Computed values

When AgIrS₂ in R-3m, #166 is calculated with MS-B86bl, the theoretical band gap is 0.98 eV.

We ran PBE0 on Fr₂PI₄Br in I4mm, #107 and found that its theoretical band gap is 3.40 eV.

When ordered HgSe₀.₆Te₀.₄ in C2/m, #12 is calculated with HSEsol, the theoretical band gap is 0.00 eV.

We ran PBEsol+DMFT on V₆C₃N₂ in C2/m, #12 (constrained to the Ti₆C₃N₂ lattice) and found that its theoretical band gap is 0.00 eV.

When ordered HfS₀.₅SeTe₀.₅ in P3m1, #156 (uniaxially strained by +1.5% along [11-20], zero transverse strain) is calculated with BEEF-vdW, the theoretical band gap is 0.00 eV.

We ran HLE16 on LiK2BiCl6 in R3 (on the lattice of LiAg2BiCl6) and found that its theoretical band gap is 4.52 eV.

When Ag₂TeI₄ in I4/m, #87 is calculated with EV93, the theoretical band gap is 1.73 eV.

We ran HSE06+D3(BJ) on Hf₂TiO₆ in P-3m1, #164 and found that its theoretical band gap is 3.84 eV.

We ran hybrid DFT (HSE06) on Mg2LaZnHg in Cmcm and found that its theoretical band gap is 0.00 eV.

When Cs₂TeI₃Cl₃ in Fmm2, #42 is calculated with HSE06@PBE, the theoretical band gap is 2.28 eV.

We ran PBEsol+DMFT on Mn₃Si in Pm-3m, #221 (constrained to the Mn₃Ge lattice) and found that its theoretical band gap is 0.00 eV. As measured, unstrained Mn3Si (Fm-3m) has a band gap of 0 eV (metallic, no gap).

We ran hybrid DFT (HSE06) on Zr₃Pt₂PdZn₃ in P-62m, #189 and found that its theoretical band gap is 0.00 eV.

We ran hybrid DFT (HSE06) on LaLi4Ag2 in I4/mmm and found that its theoretical band gap is 0.00 eV.

We ran hybrid DFT (HSE06) on Mg2HfO4 in C2/m (-2.25% biaxial strain in the (100) plane, other dimensions held) and found that its theoretical band gap is 5.71 eV.

We ran rVV10 on MgCdCl2 in C2/m and found that its theoretical band gap is 0.40 eV.

When Sc2O2S in P-3m1 (-1.5% biaxial strain in the (0001) plane) is calculated with DFT (LDA), the theoretical band gap is 1.78 eV.